First-principles data

We ran r2SCAN meta-GGA on hexagonal WSi2 and found that its calculated E_g^dir is 0.82 eV.